{"compound": "6H-SiC", "space_group": "P63mc", "system": "Cr substituting for Si (site 3 of 3), 1 in 24", "method": "PBEsol+DMFT", "largest persistent d-electron local moment in the paramagnet [μ_B]": 2.122, "largest instantaneous d-shell magnetic moment [μ_B]": 2.565}
{"compound": "Ba4IrRh3Sb4F4", "space_group": "I-42m, No. 121", "method": "GGA-PBEsol", "E_form [eV per atom]": -1.87}
{"compound": "MgZnHg4Se6", "space_group": "Cm, No. 8", "method": "r²SCAN", "remark": "doubtful: the gap is so narrow that the bands may be inverted", "m_e* [m0]": 0.03}
{"compound": "Nb2Au", "space_group": "I4/mcm, No. 140", "method": "r²SCAN", "density of electronic states g(E) within roughly 0.4 eV on either side of the Fermi level [states/eV per atom]": 0.953}
{"compound": "Cu8SiGe", "space_group": "P4/m, No. 83", "method": "optB86b-vdW", "E_form [eV per atom]": -0.02}
{"compound": "AuGaS2", "space_group": "Cc, No. 9", "system": "Ge_Ga center, substitution level 1/8", "method": "r2SCAN+D3(BJ)-ATM", "net spin magnetisation per cell [μ_B]": 1, "highest spin moment of any atom [μ_B]": 0.176}
{"compound": "Ti2FeCoSb2", "space_group": "I-42d", "system": "(110) surface, 4.1 Å film", "method": "GGA-PBEsol", "magnetization M [μB per atom]": 0.16}
{"compound": "(110) Sc4GeO8 surface", "space_group": "C2/m, No. 12", "system": "8.9 Å thin film", "method": "r²SCAN", "calculated energy band gap [eV]": 4.11}
{"compound": "Y2ScNiCu2Al3", "space_group": "Amm2, No. 38", "system": "Sc_Y^{×} center, cell size N_atoms = 36", "method": "r2SCAN+rVV10+SOC", "density of electronic states g(E) within roughly 0.4 eV on either side of the Fermi level [states/eV per atom]": 0.672}
{"compound": "Ga2Al2AsSb3", "space_group": "P-4m2, No. 115", "system": "In_Ga center, substitution level 1/8", "method": "r2SCAN+D3(BJ)+SOC", "remark": "doubtful: it includes the strain energy of another functional's geometry", "energy of substitution [eV]": 0.05}
{"compound": "(100) PdZn3 surface", "space_group": "I4/mmm, No. 139", "system": "5.5 Å thin film", "method": "r²SCAN", "WF [eV]": 4.37}
{"compound": "(010) NaAlSe2 surface", "space_group": "C2/c, No. 15", "system": "13.2 Å thin film", "method": "r²SCAN", "electron affinity χ [eV]": 2.78}
{"compound": "Nb2CuZn3", "space_group": "P6_3/mmc, No. 194", "method": "GGA-PBEsol", "remark": "without LO-TO splitting", "highest Γ-point phonon frequency [1/cm]": 323}
{"compound": "ScZrNi2", "space_group": "Fm-3m", "system": "neutral Zr-on-Ni antisite, 32-atom cell", "method": "r²SCAN", "density of electronic states g(E) within roughly 0.4 eV on either side of the Fermi level [states/eV per atom]": 0.923}
{"compound": "Mg3RhAg2", "system": "thin (101)-oriented layer, ≈9-Å-thick layer with the outermost Ag substituted by Zn, indices in the ordered crystal's lattice basis", "method": "GGA-PBEsol", "remark": "doubtful", "density of electronic states g(E) within roughly 0.2 eV on either side of the Fermi level [states/eV per atom]": 0.412}
{"compound": "PdNi2Si3", "space_group": "P4mm, No. 99", "system": "Sn_Si center (site 1 of 6), substitution level 1/24", "method": "r2SCAN+SOC", "density of electronic states g(E) within roughly 0.4 eV on either side of the Fermi level [states/eV per atom]": 0.292}
{"compound": "(100) Ti2IrGe2 surface", "space_group": "P4/mnc, No. 128", "system": "12.8 Å thin film", "method": "r2SCAN+SOC", "density of electronic states g(E) within roughly 0.2 eV on either side of the Fermi level [states/eV per atom]": 0.577}
{"compound": "KNa4CuO2Se", "space_group": "P4/mmm, No. 123", "system": "Sb_Se center, substitution level 1/4", "method": "DD-RSH-CAM", "calculated widest band gap in the vicinity of the Fermi level [eV]": 1.481, "calculated E_gap (HOMO-LUMO) [eV]": 0.000, "net spin magnetisation per cell [μ_B]": 1, "highest spin moment of any atom [μ_B]": 0.539}
{"compound": "La3Ti4O12", "space_group": "Amm2, No. 38", "system": "V_O^{×} center (site 4 of 5), 38-atom supercell, referenced to the pure elements", "method": "SOGGA", "remark": "doubtful: it includes the strain energy of another functional's geometry", "formation energy E_f [eV]": 6.09}
{"compound": "L12 CrPt3", "system": "Ta_Cr center, substitution level 1/8", "method": "GGA-PBEsol", "density of electronic states g(E) within roughly 0.4 eV on either side of the Fermi level [states/eV per atom]": 1.000, "spin polarization P close to the Fermi level [%]": 60.24, "highest spin moment of any atom [μ_B]": 2.893}
{"compound": "(001) Zr2Nb2C3 surface", "space_group": "C2/m, No. 12", "system": "5.3 Å thin film", "method": "GGA-PBEsol", "E_surf [J m⁻²]": 2.52}
{"compound": "SiGe", "space_group": "P1", "system": "Bi substituting for Si (site 6 of 7), 1 in 14", "method": "GGA-PBEsol", "remark": "doubtful", "energy of substitution [eV]": 1.29}
{"compound": "Ni4Cu3Zn", "space_group": "I4/mmm", "system": "(100) surface, 9.9 Å film", "method": "r2SCAN+rVV10", "remark": "doubtful: the cells may be in different spin or electronic states, so their differences needn't come from the stated change", "WF [eV]": 5.06}
{"compound": "Pt7Ag4", "space_group": "C2/m, No. 12", "method": "GGA-PBEsol", "remark": "without LO-TO splitting", "highest Γ-point phonon frequency [1/cm]": 203}
{"compound": "Ag3O4 (silver(II,III) oxide)", "space_group": "P2_1/c, No. 14", "system": "(010) surface plane, 13.8 Å thin film", "method": "r²SCAN", "WF [eV]": 6.21}
{"compound": "Sc5Si2Bi", "space_group": "Fmmm", "system": "neutral Si-on-Bi antisite, 32-atom cell, from the pure elements", "method": "r²SCAN", "formation energy E_f [eV]": 0.12}
{"compound": "CsFeS2O8", "space_group": "P-3", "method": "r²SCAN", "remark": "not the ground state", "E_form [eV per atom]": -1.71}
{"compound": "Pt6Cu5", "space_group": "P1, No. 1", "method": "HSE", "density of electronic states g(E) within roughly 0.4 eV on either side of the Fermi level [states/eV per atom]": 0.454}
{"compound": "Ta4MoWCo10", "space_group": "Fmmm", "method": "r²SCAN", "density [g/cm3]": 13.20, "average nearest-neighbor distance [Å]": 2.542, "cell parameter a [Å]": 7.245, "b-axis lattice constant [Å]": 7.294, "unit-cell edge length c [Å]": 15.17, "average distance d_avg from W to the 12 nearest atoms [Å]": 2.662}
{"compound": "(001) Pb2PdCl6 surface", "space_group": "P2_1/c, No. 14", "system": "12.1 Å thin film", "method": "HISS+SOC", "electron affinity χ [eV]": 4.21}
{"compound": "(11-20) Ca2MgO3 surface", "space_group": "P-3m1, No. 164", "system": "9.7 Å thin film", "method": "r2SCAN+D3(BJ)", "electron affinity χ [eV]": 1.13}
{"compound": "CaRh2GaGe", "space_group": "P4/nmm, No. 129", "method": "GGA-PBEsol", "elastic constant C33 [GPa]": 170.7, "elastic constant C44 [GPa]": 38.09, "Voigt-Reuss-Hill Poisson ratio ν_VRH": 0.367, "speed of sound (longitudinal, polycrystalline) [km s⁻¹]": 4.893, "polycrystalline shear wave velocity [km s⁻¹]": 2.245, "Debye temperature from elastic constants [K]": 289.5}